First-principles data

Task: estimate the transition-state theory on optB88-vdW//r2SCAN+rVV10 result for the reaction [C5H4N]* + Ru(PhEt)(Et-chd) → [C5H4N]Ru(PhEt)* + Et-chd (Ru(PhEt)(Et-chd) = (1-ethyl-1,4-cyclohexadiene)(ethylbenzene)ruthenium) at a full inhibitor layer of pyridine (bound by pyridine → C5H4N* + ½ H2; 4.5 per nm²) on clean TiN (100) facet (surface cell area 1.78 nm², p = 10 Pa) (remark: not checked against measurements; from a constrained structure, not a true saddle; its electronic state is in doubt; the final products' energy is unknown; with estimated vibrations).
Answer: log10 of the net rate per site in s⁻¹ at 150 °C, ignoring competing reactions -65.5, log10 of the net rate per site in s⁻¹ at 250 °C, ignoring competing reactions -53.2 and log10 of the net rate per site in s⁻¹ at 350 °C, ignoring competing reactions -44.9